Simulation summary

Task: estimate the rev-vdW-DF2 result for the reaction ZrI2* → ZrI* + I* on Al-terminated D023-ZrAl3(110).
Answer: dTS(Zr-I), breaking bond 4.90 Å, transition-state imaginary-mode wavenumber with immobile slab atoms, sign dropped 9 cm-1, Bader charge on the adsorbate in the transition state (net) -0.19 e and zero-point energy contribution to the forward activation barrier 0.00 eV